Calculated properties

crystal	symmetry	case	method	result
orthorhombic V₃Ru₅ intermetallic	Pbam, no. 55	(100)-oriented surface, film 5.2 angstroms in thickness	r2SCAN meta-GGA	mean nearest-neighbour (NN) spacing 2.379 Å; z_max − z_min of the slab's atomic positions 4.037 Å; closest atom–atom distance 2.272 Å
monoclinic Y₅SiSe₅	C2/m, no. 12	(010)-oriented surface, film 8.5 angstroms in thickness	r2SCAN meta-GGA	mean nearest-neighbour (NN) spacing 2.812 Å; z_max − z_min of the slab's atomic positions 6.513 Å; closest atom–atom distance 2.731 Å
Ca4Zn3Sn	R-3m	(10-10) surface, 4.5 Å film	r2SCAN meta-GGA	mean nearest-neighbour (NN) spacing 2.931 Å; z_max − z_min of the slab's atomic positions 3.505 Å; closest atom–atom distance 2.609 Å
orthorhombic scandium hafnium palladium germanide Sc₂HfPd₃Ge₃	Amm2, no. 38	(110)-oriented surface, film 3.7 angstroms in thickness	r2SCAN meta-GGA	mean nearest-neighbour (NN) spacing 2.542 Å; z_max − z_min of the slab's atomic positions 3.129 Å; closest atom–atom distance 2.424 Å
tetragonal Hf₂ZrNi intermetallic	P4/mmm, no. 123	(110)-oriented surface, film 11.2 angstroms in thickness	r2SCAN meta-GGA	mean nearest-neighbour (NN) spacing 2.723 Å; z_max − z_min of the slab's atomic positions 8.901 Å; closest atom–atom distance 2.532 Å
ScIrAl2	-	(001) film, about 14 Å thick (on the ordered crystal's own axes), with Tl for the outermost Al	DFT (PBEsol)	mean nearest-neighbour (NN) spacing 2.608 Å; out-of-plane distance between the outermost atoms 13.94 Å; nearest-neighbour distance from a substitution site to the rest of the slab 2.825 Å
LaPdBi₂ intermetallic	-	(101) slab, thickness t ≈ 8 Å (ordered-cell indices), As substitution at the outermost Bi sites	DFT (PBEsol)	mean nearest-neighbour (NN) spacing 2.795 Å; out-of-plane distance between the outermost atoms 6.582 Å; nearest-neighbour distance from a substitution site to the rest of the slab 2.466 Å
cubic HfFeRhAl intermetallic	F4̄3m, no. 216	(110)-oriented surface, film 4.3 angstroms in thickness	DFT (PBEsol)	mean nearest-neighbour (NN) spacing 2.506 Å; z_max − z_min of the slab's atomic positions 2.344 Å; closest atom–atom distance 2.477 Å